Calculated properties

| Formula | Symmetry | Theory | DOS near EF (about ±0.2 eV) [states/eV per atom] | Fermi velocity averaged over the Fermi surface [10⁵ m/s] |
|---|---|---|---|---|
| InCuAg | P3m1, No. 156 | optB88-vdW | 0.278 | 10.73 |
| CuAlO₂ (copper(I) aluminate) | P4mm, No. 99 | PBE | 0.289 | 1.735 |